Simulation summary

crystal, case, method, remark, result
gas-phase formation of PtF₂(CO)₂ and CH₄ from Pt(CH₃)F(CO)₂ and HF by protonolysis, -, ωB97M-V on a saddle from the learned potential OrbMol-v2, not checked against measurements; DFT didn't confirm this saddle, transition-state electronic energy relative to the separated reactants (singlet path) 180.1 kJ/mol
gas-phase oxidative addition Rh(MeCp) + GeH4 → RhH(GeH3)(MeCp), -, PW6B95-D3(BJ) on a saddle from the learned potential OrbMol-v2, not checked against measurements; DFT didn't confirm this saddle, "transition-state electronic energy relative to the separated reactants (triplet path, step 2 of 2) -102.8 kJ/mol"
gas-phase [Co(tmeda)Cl₂] + Cl ⟶ [Co(CH₃N(CH₂)CH₂CH₂N(CH₃)CH₃)Cl₂] + HCl, tmeda: tetramethylethylenediamine, PW6B95-D3(BJ) on a saddle from the learned potential OrbMol-v2, not checked against measurements; DFT didn't confirm this saddle, transition-state electronic energy relative to the separated reactants (triplet path) 1.6 kJ/mol
the gas-phase addition MoO2(acac)2 + NH3 → Mo(NH2O)(acac)2(OH), acac: acetylacetonate, PBE0-D3(BJ) on a saddle from the learned potential OrbMol-v2, not checked against measurements; DFT didn't confirm this saddle, "transition-state electronic energy relative to the separated reactants (singlet path, step 2 of 2) 250.1 kJ/mol"
gas-phase ligand exchange PtH(CH₃)(cod) + AlH₃ ⟶ PtH₂(cod) + AlH₂(CH₃), "cod: 1,5-cyclooctadiene", r2SCAN-D4 on a saddle from the learned potential OrbMol-v2, not checked against measurements; DFT didn't confirm this saddle, "transition-state electronic energy relative to the separated reactants (singlet path, step 2 of 2) -97.0 kJ/mol"